DFT results

Compound	Space group	System	Method	Remark	Surface energy γ [J/m2]
MgCd2Hg2Se5(100) slab	I-4m2	6.5 Å slab	r2SCAN	-	0.35
Co4Pd(11-20) slab	R-3m	5.1 Å slab	HSE06	doubtful: it includes the strain energy of another functional's geometry	1.69
Cu2ZnSiS3Te(010) slab	Cm	7.5 Å slab	r2SCAN	-	0.47
Rb2HgO2(110) slab	I4/mmm	11.6 Å slab	LDA	doubtful: it includes the strain energy of another functional's geometry	0.26
K2MnHgCl6(110) slab	P-1	14.4 Å slab	PET-OMat-S (machine-learned potential)	not the ground state	-0.07
Rh2CoSb	I4/mmm	(100) surface, 7.9 Å film	HSE06	doubtful: it includes the strain energy of another functional's geometry	1.70
La3Au2Si4(110) slab	C2/m	7.9 Å slab	WC	doubtful: it includes the strain energy of another functional's geometry	1.20
In3AlN2As2(010) slab	Cm	3.6 Å slab	r2SCAN	-	0.39
Au2AgAl(110) slab	P4/mmm	6.6 Å slab	HSE06	doubtful: it includes the strain energy of another functional's geometry	0.89
YbRu2Ge2(100) slab	I4/mmm	10.5 Å slab	HSE06	doubtful: it includes the strain energy of another functional's geometry	1.85
RuPt2	I4/mmm	(001) surface, 5.8 Å film	PBEsol	-	2.01
InGaAl2N4(010) slab	C2/m	7.5 Å slab	r2SCAN	-	2.40
Mg4CuIn(010) slab	C2/c	12.4 Å slab	WC	doubtful: it includes the strain energy of another functional's geometry	0.73
Pd8Zn3P2(110) slab	Cmmm	13.0 Å slab	PBEsol	-	1.11
Au5Ag4Ge	P4/mmm	(101) surface, 5.7 Å film	PBEsol	-	0.95
ScTa2Ga4(101) slab	I4/mmm	8.4 Å slab	MACE-MPA-0 (machine-learned potential)	-	1.41